La4InCl5 [C2/m], neutral La vacancy defect (next to 4 Cl and 2 In), calculated in a cell of 30 atoms | r2SCAN+SOC | near-Fermi-level density of states (DOS, window half-width ≈ 0.4 eV) 0.435 states/eV per atom
Ti2TaB6 [P-31m], neutral Ta antisite on the Ti site, calculated in a cell of 54 atoms | HSE | near-Fermi-level density of states (DOS, window half-width ≈ 0.4 eV) 0.188 states/eV per atom
BaNi2SnSb [P4/nmm], neutral Sb vacancy, 30-atom cell | r²SCAN | near-Fermi-level density of states (DOS, window half-width ≈ 0.4 eV) 0.585 states/eV per atom
Ti2TaMoPt4Al8 [Fmm2] | AM05 | near-Fermi-level density of states (DOS, window half-width ≈ 0.4 eV) 0.721 states/eV per atom
YPt3Ni2 [P6/mmm], neutral H interstitial, 36-atom cell | GGA-PBEsol | near-Fermi-level density of states (DOS, window half-width ≈ 0.4 eV) 0.847 states/eV per atom
Zn7Al [C2/m], neutral Zn vacancy defect (next to 12 Zn), calculated in a cell of 32 atoms | HSEsol | near-Fermi-level density of states (DOS, window half-width ≈ 0.4 eV) 0.281 states/eV per atom
Y6Ni6Al2Ga [Immm] | BEEF-vdW | near-Fermi-level density of states (DOS, window half-width ≈ 0.4 eV) 0.795 states/eV per atom
ZrTiVN4 [Cmc21] | r2SCAN+D3(BJ) | near-Fermi-level density of states (DOS, window half-width ≈ 0.4 eV) 0.293 states/eV per atom
Np2TaRh9 [P-3m1] | GGA-PBEsol | near-Fermi-level density of states (DOS, window half-width ≈ 0.4 eV) 1.632 states/eV per atom | DOS spin polarization near EF 56.03 % | arithmetic mean of the Voigt and Reuss shear moduli 104.8 GPa | Hill-averaged Young's modulus 275.8 GPa | highest Γ-point phonon frequency of the simulation cell 225.1 cm-1 | largest atomic spin magnetic moment 2.000 Bohr magnetons
VNi2Zn [P4/mmm] | r²SCAN | near-Fermi-level density of states (DOS, window half-width ≈ 0.4 eV) 0.673 states/eV per atom
PdCu [R-3m], neutral Cu vacancy defect, calculated in a cell of 32 atoms | HSE | near-Fermi-level density of states (DOS, window half-width ≈ 0.4 eV) 0.321 states/eV per atom
Y8Ni4Al3Ga [I4/mmm] | GGA-PBEsol | near-Fermi-level density of states (DOS, window half-width ≈ 0.4 eV) 0.636 states/eV per atom | energy relative to the composition-weighted average of Y2NiGa and Y2NiAl in their P4/mmm forms 1.479 meV per atom
TaWMoP3 [R3], vanadium dopant on a W site, 1-in-4 replacement | HSE | near-Fermi-level density of states (DOS, window half-width ≈ 0.4 eV) 0.391 states/eV per atom
HfZr3Bi4 [Pmmn] | BEEF-vdW | near-Fermi-level density of states (DOS, window half-width ≈ 0.4 eV) 0.610 states/eV per atom
Ta7Cu6 [R-3m] | r2SCAN+SOC | near-Fermi-level density of states (DOS, window half-width ≈ 0.4 eV) 0.728 states/eV per atom
Ta3WO6 [R3], Nb substituting for Ta (site 3 of 3), 1 in 12 | GGA-PBEsol (remark: doubtful: the cells may differ in a second way, such as a distortion that only some of them made, so their differences needn't come from the stated change) | near-Fermi-level density of states (DOS, window half-width ≈ 0.4 eV) 0.520 states/eV per atom
MnGa [R-3m], Ti substituting for Mn (site 1 of 3), 1 in 13 | GGA-PBEsol | near-Fermi-level density of states (DOS, window half-width ≈ 0.4 eV) 0.842 states/eV per atom | DOS spin polarization near EF 16.08 % | net spin magnetisation per cell 19.24 Bohr magnetons | largest atomic spin magnetic moment 1.914 Bohr magnetons
TiPt3Cu2 [P2/m] | r2SCAN+SOC | near-Fermi-level density of states (DOS, window half-width ≈ 0.4 eV) 0.397 states/eV per atom
ZrNi4In [F-43m], Al dopant on an In site, 1-in-4 replacement | r²SCAN | near-Fermi-level density of states (DOS, window half-width ≈ 0.4 eV) 0.792 states/eV per atom
Sc2Rh5B2Si [P4/mbm], N dopant on a B site, 1-in-8 replacement | HSE | near-Fermi-level density of states (DOS, window half-width ≈ 0.4 eV) 0.208 states/eV per atom
Hf2ZrW3N6 [P3] | HSE03 | near-Fermi-level density of states (DOS, window half-width ≈ 0.4 eV) 0.125 states/eV per atom
TaNb2MoAs8 [Pm] | revTPSS | near-Fermi-level density of states (DOS, window half-width ≈ 0.4 eV) 0.341 states/eV per atom
LaPt4Ni [P-31m], neutral La vacancy (next to 18 Pt), 36-atom cell | r²SCAN | near-Fermi-level density of states (DOS, window half-width ≈ 0.4 eV) 0.743 states/eV per atom
CoNi7Si2Ge2 [Pm], Ga dopant on a Si site (next to 10 Ni), 1-in-4 replacement | rev-vdW-DF2 | near-Fermi-level density of states (DOS, window half-width ≈ 0.4 eV) 0.480 states/eV per atom